r2SCAN with semicore states gives an O atom (bonded to 1 In, 1 Ga and 2 Zn at 1.86 to 2.31 Å) in low-density amorphous InGaZnO4 (5.53 g/cm³) (melt-quench model no. 2, without defects) (remark: such values missed their lab check; a learned potential made the glass) an oxygen-17 quadrupolar coupling C_Q of 3.65 MHz.